{"formula": "hydroxyl-covered monoclinic HfO2(-111) with OH densities of 2.3 nm⁻² (terminal) and 2.3 nm⁻² (bridging)", "case": "V atom (in Cl2OV; bonded to O and 2 Cl, and to 2 O of the surface) of the adsorbed product of the step O-H* + VOCl3 → O-VOCl2* + HCl, 0.76 nm⁻² coverage", "xc": "r2SCAN on r2SCAN+rVV10 geometries", "remark": "the product may have lower forms; less sure, as electrons probably drifted into a level that the hole pulls down", "Bader charge of V with the core hole (hole charge included) [e]": 1.80, "change in adsorbate Bader electron population from the ground state to the core-hole state (overestimates electron transfer)": 0.67}